Calculations on an O atom (bonded to 1 In and 2 Ga; 3.21 Å from the defect) at an O vacancy with one H 3.0 Å away (charge -1; as H on metal; the missing O was bonded to 2 Ga and 1 Zn; the metals nearest to the vacant site are Zn at 1.8 Å, In at 2.0 Å, In at 2.5 Å, Ga at 3.3 Å and Ga at 3.5 Å) in amorphous multicomponent oxide with In, Ga and Zn cations in a mole ratio of 2:3:1 with LAK on r2SCAN geometries (remark: such values missed their lab check; a learned potential made the glass; metals trap two of the electrons, and in HSE06 such forms are almost never as stable as charge +1; includes a lasting rearrangement of the glass) yield a quadrupole coupling C_Q of ¹⁷O of 4.10 MHz.
With harmonic transition-state theory on RPBE//rev-vdW-DF2, we obtain for the dissociation step *Ti(C₆H₆)₂ → *Ti(C₆H₆) + *C₆H₆ on the (100) facet of TiN terminated by both N and Ti (remark: the path may rise further; only an estimate, as no saddle converged; the reactant is unbound in this method, so this means little) a log10 of the forward rate constant in s⁻¹ (200 °C) of -5.3, a log10 of the forward rate constant in s⁻¹ (300 °C) of -1.9 and a log10 of the forward rate constant in s⁻¹ (400 °C) of 0.4.
With DFT-PBEsol, we obtain for the band of the skeletal bend at C bonded to three C and Hf (mixed with the skeletal bend at CH bonded to two C and Hf; 2 modes per cell) at the reacting site after the step O-H* + Hf(MeCp)2Me(OMe) → O-Hf(MeCp)2Me* + MeOH on α-cristobalite SiO₂(101) with a single-silanol density of 4.9 nm⁻² (1.6 nm² supercell) (remark: not checked against measurements; the product may have lower forms) an infrared intensity (per cell, field normal to the surface) of 1.9 km/mol.
Calculations on Mg on C's site next to Sn on C's site in C (Fd-3m) (charge +1, spin 1/2, about Cs symmetry, nucleus: C with 4 C at 1.52 to 1.55 Å, 2.37 Å from the atom with the most spin, mean of 4 alike) with DFT-HSE06 yield a principal ¹³C hyperfine value (smallest in size) of 5.18 MHz, a principal ¹³C hyperfine value (middle in size) of 5.30 MHz, a principal ¹³C hyperfine value (largest in size) of 12.7 MHz and a core-polarization part of the isotropic ¹³C hyperfine coupling of -2.48 MHz.
With r2SCAN+rVV10, we obtain for the etch step (*Ge)2(*GeH)SiF + HF(g) + H2O(g) → (*Ge)(*GeH)SiF2 + *GeH + H2O(g) (HF breaking the Si-Ge back bond, with H2O as the proton's relay) on Si0.5Ge0.5(100)-(2×1), with one H on each dimer atom (at the Si that starts bonded to F at 1.61, Ge at 2.38, Ge at 2.39 and Ge at 2.45 Å, whose 2.39 Å bond breaks, 1.22 nm² cell) (remark: one random arrangement of the alloy; the saddle covers only a later part of the step) a zero-point correction to the activation barrier (from the adsorbed state) of -0.08 eV and a zero-point correction to the transition-state energy (relative to the separated reactants) of 0.09 eV.
With ωB97M-V/C-PCM//B3LYP-D4, we obtain for H₂SO₄-mediated Ti–O bond scission in the TiO₂ model cluster Ti(OH)₃-OTi(OH)₃ in water (3 additional explicit water molecules, 1 M preassociated etchant, incoming ligand binds to the metal first) (remark: this method missed its lab check; the change with temperature is unreliable; the metal has fewer neighbors than in many solids, so may react far more easily than its film; the metal may hold too few waters; ωB97M-V's barriers on metals are below measured ones; forms with a further bridge, which can be much lower, were left out) a log10 of the Eyring rate per bond in s⁻¹ (80 °C, 1 mol/L of preassociated etchant) of 6.7 and a log10 of the Eyring rate per bond in s⁻¹ (160 °C, 1 mol/L of preassociated etchant) of 7.6.
Calculations on an In atom (bonded to 5 O; 2.73 Å from the defect) at an O vacancy holding one H (charge +1; as H on metal; the missing O was bonded to 3 In and 1 Zn; nearest metals In at 2.1 Å, Zn at 2.4 Å, In at 2.6 Å, In at 2.7 Å and In at 3.0 Å) in In-Zn-O in the amorphous phase (In:Zn at. ratio 2:1) with DFT-r2SCAN (remark: not checked against measurements; a learned potential made the glass; includes a lasting rearrangement of the glass; without the cell's charged background, about 0.2 eV higher per unit of positive charge; with the core hole its sign may differ) yield an initial-state In 1s binding-energy shift (relative to its element's mean in the defect-free film) of 0.17 eV and an initial-state In 1s binding-energy shift (relative to the same atom without the defect) of 0.18 eV.
With PBEsol on HSE06 geometries, we obtain for a substitutional Hf impurity at the Y site next to a substitutional Ca impurity at the Y site in cubic yttrium sesquioxide (charge -1, spin 1/2, on the Y site with 6 O at a mean 2.28 Å and the Y site with 6 O at a mean 2.28 Å, about C1 symmetry, nucleus: Hf with 6 O at 2.06 to 2.20 Å, part of the defect, 3.53 Å from the atom with the most spin) a net spin on the atom (in its Voronoi cell) of 0.005 electrons.
Calculations on interstitial-type H defect near the interface of an orthorhombic Hf₀.₅Zr₀.₅O₂(100) layer on non-crystalline Al₂O₃ (0.2 Å deep on the o-Hf₀.₅Zr₀.₅O₂ side of interface 2, +1 charge state bonded to 1 O, -1 charge state bonded to 1 Al) with HISS (remark: one site in one model; a metastable level in HSE06; the H stays a proton, with its electrons on the stack's own atoms; the same calculation in HSE06 missed its lab check) yield a transition level above valence band of orthorhombic Hf0.5Zr0.5O2 (+1/0) of 5.71 eV.
With DD-r2SCAN, we obtain for interstitial Al in α-Al2O3 (R-3c) (net spin 0 μB at charge -1 and 1 μB at charge -2, in a metastable form at charge -1) a mass-weighted displacement ΔQ between the charge states (-1/-2) of 2.99 amu^½ Å and a largest displacement of an atom between the charge states (-1/-2) of 0.32 Å.
With harmonic transition-state theory on optB88-vdW//rev-vdW-DF2, we obtain for the reaction Hf(CH3)2* + H* → Hf(CH3)* + CH4* on Si-terminated HfSi(210) (axes b < c < a) (remark: the same calculation in rev-vdW-DF2 missed its lab check on barriers; the saddle is only one stage's, and another may be higher; a lower minimum lies just before the saddle; DFT didn't follow the whole path) a log10 of the forward rate constant in s⁻¹ (200 °C, per site at unit coverages) of 2.1, a log10 of the forward rate constant in s⁻¹ (300 °C, per site at unit coverages) of 4.0 and a log10 of the forward rate constant in s⁻¹ (400 °C, per site at unit coverages) of 5.3.
Calculations on an O monovacancy next to a substitutional Al impurity at the Hf site in m-hafnium(IV) oxide (O site, CN = 3 (Hf), d_avg = 2.08 Å, M = 0 μB (q = +1), 1 μB (q = 0)) with DD-r2SCAN (remark: the host also self-traps holes; such values missed their lab check) yield an emission width at 0 K (hole capture at charge 0) of 0.51 eV.
With r2SCAN+rVV10//rev-vdW-DF2, we obtain for the SiH₂Cl₂* → SiH₂Cl* + Cl* step on Ni/Si-terminated NiSi(111) carrying 1.9 preadsorbed N,N'-dimethylacetamidinate (Me-amd) ligands per nm² (1.54 nm² cell, Me-amd: N,N'-dimethylacetamidinate) (remark: the same calculation in rev-vdW-DF2 missed its lab check on clean surfaces' barriers; an adsorbed state may be short-lived; the search may have missed a lower arrangement of the layer; getting through the layer probably has a higher barrier; an earlier saddle may be higher; the top lies below the separated reactants or products) an activation barrier from the adsorbed reactant of -0.14 eV.
With HSE06 on r2SCAN geometries, we obtain for an H on metal at an O vacancy holding one H (charge -1; with two electrons trapped on metals) in amorphous multicomponent oxide with In, Ga and Zn cations in a mole ratio of 1:3:2 (remark: such values missed their lab check, which had only other elements; a learned potential made the glass; some sites may ionize in a larger cell; some sites aren't minima in HSE06; some sites include a lasting rearrangement of the glass; most sites are probably less stable than at charge +1) a size of the quadrupole coupling C_Q of ²H (mean over 26 sites) of 0.068 MHz, a size of the quadrupole coupling C_Q of ²H (lowest of 26 sites) of 0.038 MHz, a size of the quadrupole coupling C_Q of ²H (highest of 26 sites) of 0.091 MHz, a scatter (1σ) of the size of the quadrupole coupling C_Q of ²H (over 26 sites) of 0.015 MHz, a size of the quadrupole coupling C_Q of ²H (mean over the 6 sites where it's bonded to 1 Ga) of 0.077 MHz and a size of the quadrupole coupling C_Q of ²H (mean over the 9 sites where it's bonded to 1 Ga and 1 Zn) of 0.070 MHz.
With r2SCAN with half a core hole, we obtain for an O atom (neighbours Ga at 1.85 Å (which has 5 O), Ga at 1.96 Å (5 O), In at 2.08 Å (5 O)) in In-Ga-O in the amorphous phase (In:Ga at. ratio 2:1) (pristine structure from quench run 5, 1 eV line broadening, absolute energy scale set by the measured peak of ZnO) (remark: such values missed their lab check; a learned potential made the glass) an onset of the O K-edge absorption (where the cross-section reaches 0.25 Mb) of 532.07 eV, a centroid of the O K-edge absorption (over 528 to 548 eV) of 539.25 eV, a peak energy of the O K-edge absorption (1st of 4 peaks) of 535.1 eV, a peak energy of the O K-edge absorption (2nd of 4 peaks) of 540.4 eV, a peak energy of the O K-edge absorption (3rd of 4 peaks) of 542.3 eV and a peak energy of the O K-edge absorption (4th of 4 peaks) of 545.4 eV.
Calculations on Heᵢ migration in tetragonal Ti₂N (dititanium nitride) (P4₂/mnm, #136) (along [001], the fastest diffusion direction) with r2SCAN+rVV10 + harmonic transition-state theory on rescaled r2SCAN geometries and vibrations (remark: not checked against measurements; in at least one functional the barrier is too small to resolve; rough, as the barrier is comparable to kT) yield a log10 of the diffusivity in m²/s (100 °C) of -7.5, a log10 of the diffusivity in m²/s (400 °C) of -7.4, a log10 of the diffusivity in m²/s (800 °C) of -7.3, an activation energy of diffusion (Arrhenius slope at 400 °C) of 0.02 eV and a log10 of the diffusion prefactor D0 in m²/s (400 °C) of -7.2.